MgInSnBi, (110) film, about 7 Å thick (on the ordered crystal's own axes)
functional: optB86b-vdW
work function φ: 4.18 eV

(001) Au3Ag4 surface [C2/m], 12.5 Å thick film
functional: r2SCAN-L
work function φ: 4.36 eV

CdAt2, neutral Cd vacancy in a sheet, 36-atom cell
functional: r2SCAN
work function φ: 6.11 eV

(100) AuCu2In4 surface [C2/m], 7.1 Å thick film
functional: HSE06
remark: doubtful: the k-mesh, or the interpolation on it, may be too coarse
work function φ: 4.00 eV

Co3Ni [R-3m], (11-20) surface, 7.3 Å film
functional: r2SCAN+rVV10
work function φ: 4.48 eV

(110) TiVRuSn surface [F-43m], 8.9 Å thick film
functional: vdW-DF-cx
work function φ: 4.02 eV

TiVInC [P63mc], (11-20) surface, 7.6 Å film
functional: HSE06
work function φ: 3.53 eV

(11-20) RuIrPd surface [P3m1], 6.8 Å thick film
functional: r2SCAN
work function φ: 4.64 eV

(11-20) ZrAgAl surface [P-6m2], 11.2 Å thick film
functional: PBEsol
work function φ: 4.30 eV

(101) Mn3Si4 surface [I4/mmm], 8.5 Å thick film
functional: PBEsol
work function φ: 4.54 eV

ScSb (scandium monoantimonide) [P63/mmc], (11-20) surface plane, 8.2 Å thick film
functional: PBEsol
work function φ: 4.31 eV

ZrAg4, thin (001)-oriented layer, slab thickness ca. 14 Å, Miller indices {110} in the underlying cubic lattice, Cd substitution at the outermost Ag positions
functional: r2SCAN
work function φ: 4.03 eV

NbW3Mo2 [Imma], (110) surface, 6.1 Å film
functional: r2SCAN+SOC
work function φ: 3.95 eV

Hf5In2, (100) film, about 13 Å thick ({211} on the underlying cubic axes), with Zr for the outermost Hf
functional: HSE06
work function φ: 3.59 eV

(001) Fe2Pt surface [I41/amd], 5.6 Å thick film
functional: PBEsol
work function φ: 5.02 eV

CrPd4Au4 [I4/mmm], (110) surface, 11.9 Å film
functional: HSE06
remark: not the ground state
work function φ: 5.03 eV

Sc2ZnGa [Fm-3m], (110) surface, 11.7 Å film
functional: r2SCAN
work function φ: 3.99 eV

(110) CaLaCuGa surface [F-43m], 12.8 Å thick film
functional: HSE06
work function φ: 3.09 eV

(11-20) Ni2SnSb surface [P-6m2], 9.8 Å thick film
functional: HSE12s
work function φ: 4.77 eV

(110) Ir3Ni surface [Pmmm], 6.5 Å thick film
functional: r2SCAN
work function φ: 5.34 eV

(001) B19 WIr surface [Pmma], 19.2 Å thick film
functional: r2SCAN
work function φ: 5.11 eV

(10-10) ScTi2Zn6 surface [P6/mmm], 19.1 Å thick film
functional: r2SCAN
work function φ: 4.61 eV

(110) VCu2 surface [I4/mmm], 8.8 Å thick film
functional: HISS
work function φ: 3.95 eV

(100) TiTa surface [P4/nmm], 11.4 Å thick film
functional: r2SCAN
work function φ: 3.55 eV

TiVAs [P4/nmm], (101) surface, 9.5 Å film
functional: SOGGA
work function φ: 3.00 eV

ScPdGa, thin (001)-oriented layer, around 8 Å in thickness
functional: r2SCAN
work function φ: 4.35 eV

marcasite FeS2 [Pnnm], (100) surface, 8.8 Å film
functional: PBEsol
work function φ: 4.76 eV

CaPdIn2, thin (001)-oriented layer, around 8 angstroms thick, outermost indium swapped out for tin
functional: PBEsol
work function φ: 4.23 eV

(110) RhAu4 surface [I4/m], 13.5 Å thick film
functional: PBEsol
work function φ: 5.28 eV

Au4CuGa2 [Pbam], (110) surface, 10.9 Å film
functional: PBEsol
work function φ: 4.84 eV

(101) PdAgSn4 surface [P4/mmm], 11.4 Å thick film
functional: r2SCAN+SOC
work function φ: 4.29 eV

IrNi3Se8 [P-3m1], two-dimensional crystal, number of layers: 3
functional: HSE06+D3(BJ)
work function φ: 5.41 eV